According to r2SCAN, an interstitial Mg atom (Mg_i) in Zn4SeS3 in P-43m (chemically ordered alloy) has a Bader charge of the Mg atom (defect charge +2) of 1.69 e.